Si3Ge (P-4m2) containing 1.5×10²¹ Ga atoms/cm³ in place of 4.17% of the Si atoms, ordered alloy, periodic array of neutral dopants, site beside 2 Si and 2 Ge, at the undoped r2SCAN lattice, site symmetry mm2, no spin-orbit coupling | HSE06 on r2SCAN geometries (remark: not checked against measurements; another form is close in energy, and other methods may prefer it) | hole Fermi energy (E_v − E_F) with the acceptors replaced by host atoms and their holes compensated by jellium: 0.434 eV
As-doped 2H-MoSe2 (P63/mmc) with 1% of Se sites substituted (3.2×10²⁰ cm⁻³), layered bulk, neutral dopants in a periodic supercell, undoped r2SCAN+rVV10 lattice parameters, without SOC | LAK on r2SCAN+rVV10 geometries (remark: not checked against measurements) | E_V − E_F: 0.160 eV | CBM position above E_F: 1.192 eV